compound, symmetry, theory, atomic volume [Å³/atom]
ZrHfAsP, R3m, DFT (r2SCAN), 19